| Formula | System | Theory | Remark | Frequency of the lowest phonon-scattering resonance, sharp or broad, determined from scattering phase shifts [THz] |
|---|---|---|---|---|
| bixbyite In$_2$O$_3$ | interstitial aluminum, in the q = +3 charge state | PBEsol (partly with r2SCAN force constants) + T-matrix | not checked against measurements; the defect's scattering is probably a little low; a charged defect's resonance can depend on the cell's size | 1.8 |